compound  space group  case  method  remark  net spin moment (charge -1) [μB]
alpha-Al2O3  R-3c  Mg on Al's site next to a vacancy of Al  HSE06  Mg_Al–v_Al can rearrange into a lower defect; another spin is within 0.1 eV  1